First-principles data

gas-phase reaction InCl2(NMe2) → InHCl2 + MeN=CH2 / r2SCAN-D4//PBE0-D3(BJ) (remark: not checked against measurements) / reaction enthalpy at 298 K: 95.9 kJ/mol
gas-phase reaction Ti(NMe2)4 + SiH4 → TiH(NMe2)3 + SiH3(NMe2) / PBE0-D3(BJ) (remark: not checked against measurements) / reaction enthalpy at 298 K: 56.3 kJ/mol / reaction entropy at 298 K and 1 bar: 28 J/(mol K)
the gas-phase reaction AlH2F → AlHF + H / CCSD(T)//PBE0-D3(BJ) (remark: not checked against measurements) / reaction enthalpy at 298 K: 355.8 kJ/mol
metathesis reaction MoOF$_4$ + SiH$_2$Cl$_2$ → MoH(O)F$_3$ + SiHCl$_2$F in the gas phase / PBE0-D3(BJ)//ωB97X-D3(BJ) (remark: not checked against measurements) / reaction enthalpy at 298 K: -27.6 kJ/mol
gas-phase reaction Mo(OiPr)4 → MoH(OiPr)3 + Me2CO / PBE0-D3(BJ) (remark: not checked against measurements; a ground state's spin is unsure) / reaction enthalpy at 298 K: 111.2 kJ/mol / reaction entropy at 298 K and 1 bar: 193 J/(mol K)
gas-phase reaction CH3C(CH2)NH2 → CH2CCH2 + NH3 / rev-vdW-DF2//PBE0-D3(BJ) (remark: not checked against measurements) / reaction enthalpy at 298 K: 127.6 kJ/mol
gas-phase reaction TeMe2 + NH3 → TeMe(NH2) + CH4 / ωB97M(2)//PBE0-D3(BJ) (remark: not checked against measurements) / reaction enthalpy at 298 K: 10.8 kJ/mol
gas-phase reaction Al(CH3O)Cl2 → AlHCl2 + HCHO / ωB97M-V//PBE0-D3(BJ) (remark: not checked against measurements) / reaction enthalpy at 298 K: 211.6 kJ/mol